compound; symmetry; case; expt.; method; remark; result
LiCl; No. 71; neutral missing Cl atom (V_Cl), biaxially strained by +1.5% in the (110) plane, cell of 54 atoms; undoped LiCl (rock-salt, Fm-3m): band gap 9.5 eV (approximate); HSE06@PBE; -; "computed largest spacing between adjacent energy levels near the Fermi level 4.529 eV; computed highest occupied to lowest unoccupied eigenvalue gap 1.326 eV; net spin magnetic moment per cell 1 μB; largest local spin magnetic moment μ_spin 0.014 μB"
CdSiBi₂; No. 122; (110) facet, slab thickness = 11.5 Å; -; r2SCAN+D4; -; surface energy per unit area 0.45 J m-2
corundum-type Ga₂O₃; -; (0001) facet, slab thickness = 9.1 Å; bulk Ga2O3 (corundum, R-3c): smallest direct gap 5.32 eV; r²SCAN; -; computed min. direct gap 3.309 eV
CoNiCu2Al6; P3m1; -; -; GGA-PBEsol; -; "cell length a 4.041 Å; unit-cell parameter c 9.821 Å; calculated density 4.862 g cm⁻³; mean NN distance 2.416 Å; min. internuclear distance 2.371 Å"
YCl; No. 166; -; -; r2SCAN+rVV10; doubtful: it includes the strain energy of another functional's geometry; ΔE_f -1.75 eV per atom
AlInSeTe; No. 156; -; -; rev-vdW-DF2; -; "cell length a 4.056 Å; unit-cell parameter c 17.22 Å"
AlGa₅N₆; No. 157; neutral missing Ga atom (V_Ga) (site 2 of 2), 36-atom simulation cell; -; GGA-PBE; doubtful; "net spin magnetic moment per cell 3.001 μB; largest local spin magnetic moment μ_spin 0.449 μB"
W₂Se₃S; No. 8; 2D sheet, number of layers: 2; -; r2SCAN+D3(BJ); doubtful; ionization potential 5.19 eV
defect chalcopyrite CdGa2Se4; I-4; Si substituting for Ga (site 1 of 2), under -0.5% of biaxial strain in the (001) plane, 10% Si; undoped CdGa2Se4 (defect chalcopyrite, I-4): band gap 2.43 eV (298 K); GGA-PBE; -; "computed largest spacing between adjacent energy levels near the Fermi level 1.320 eV; computed highest occupied to lowest unoccupied eigenvalue gap 0.000 eV"
Zr3SiO8; P2/m; -; -; CHGNet 0.3.0 (machine-learned potential); -; mean atomic volume 11.9 Å3/atom
NiAs-type BiPt; -; (11-20) facet, slab thickness = 4.3 Å; -; PET-OMat-S (machine-learned potential); -; surface energy per unit area 0.37 J m-2
AlVC2; P3m1; (11-20) surface, 5.1 Å film; -; rev-vdW-DF2; -; work function 4.34 eV
B3 AlP; -; (110) facet, slab thickness = 5.8 Å; bulk AlP (zincblende, F-43m): smallest direct gap 3.63 eV (at zone centre, extrapolated to 0 K); HSEsol; -; computed min. direct gap 1.227 eV
WC-type NbN; -; (11-20) facet, slab thickness = 4.4 Å; -; GGA-PBEsol; -; mean density of states in a window of roughly ±0.2 eV centred on E_F 0.791 states/eV per atom
NaLiSeS; P3m1; -; -; PET-OMat-S (machine-learned potential); -; mean atomic volume 21.4 Å3/atom
Pd₃Co₄; No. 12; Cu at the Pd position (Cu_Pd) (site 2 of 2), doped with 16.7% copper; -; GGA-PBEsol; -; "net spin magnetic moment per cell 15.46 μB; largest local spin magnetic moment μ_spin 1.832 μB"
corundum-type In2O3; R-3c; -; band gap 3.0 eV (corundum type, approximate); GGA-PBE; -; computed band gap E_g 1.20 eV
Ca₂NBr; No. 166; (11-20) facet, slab thickness = 7.3 Å; -; SevenNet-l3i5 (machine-learned potential); -; surface energy per unit area 0.63 J m-2
MgZn5O6; R3; Mn substituting for Zn (site 2 of 3), 1 in 10; -; HSE; doubtful; computed largest spacing between adjacent energy levels near the Fermi level 1.951 eV
AlBN₂; No. 8; (010) facet, slab thickness = 4.0 Å; -; GGA-PBEsol; -; ionization potential 4.81 eV
B2 AgMg; No. 221; -; -; GGA-PBE; -; mean density of states in a window of roughly ±0.4 eV centred on E_F 0.286 states/eV per atom
Al3As2P; Cmc21; -; -; GFN1-xTB (tight binding); -; "arithmetic mean of the Voigt and Reuss shear moduli 31.71 GPa; modulus of elasticity (Hill average) 82.33 GPa; maximum phonon frequency at Γ (simulation cell) 404.5 cm⁻¹; AlP–AlAs mixing energy (P63mc endmembers as reference) -25.40 meV/atom"
A15 AlMo₃; No. 223; neutral missing Al atom (V_Al), 32-atom simulation cell; -; GGA-PBE; -; mean density of states in a window of roughly ±0.4 eV centred on E_F 0.481 states/eV per atom
Ga₂InAs₂Sb; No. 8; neutral missing Ga atom (V_Ga), -1% biaxial epitaxial strain on (001) (ordered-phase indexing), 30-atom simulation cell; -; GGA-PBEsol; -; "average displacement of first-nearest-neighbor atoms away from the defect site -0.335 Å; largest displacement magnitude among host-lattice atoms 0.651 Å"
Ti3Cu2Al; Pmmn; (010) surface, 12.5 Å film; -; r²SCAN; -; work function 3.65 eV
CoZrH₃; No. 63; (100) facet, slab thickness = 7.1 Å; -; GGA-PBE; -; computed band gap E_g 0.00 eV
NaBiS2; R-3m; (11-20) surface, 8.0 Å film; -; PBE+D3; -; surface energy per unit area 0.66 J m-2
Cd2ZnS2Se; I-4m2; (100) surface, 6.1 Å film; -; PBE+D3; -; ionization potential 5.57 eV
rutile (TiO₂); -; neutral missing O atom (V_O), 24-atom simulation cell, O-rich chemical potentials; -; GGA-PBEsol; doubtful: it includes the strain energy of another functional's geometry; defect formation enthalpy ΔH_f 4.90 eV
delafossite PdCoO2; R-3m; -; -; GGA-PBE; -; mean Fermi velocity ⟨v_F⟩ 4.292 10⁵ m/s
Al₂InP₃; No. 44; (010) facet, slab thickness = 12.0 Å; -; GGA-PBE; -; "mean NN distance 2.392 Å; film thickness t from the outermost nuclear positions 10.60 Å; min. internuclear distance 2.344 Å"
rutile GeO₂; No. 136; (101) facet, slab thickness = 9.7 Å; -; GGA-PBEsol; -; "mean NN distance 1.829 Å; film thickness t from the outermost nuclear positions 9.079 Å; min. internuclear distance 1.779 Å"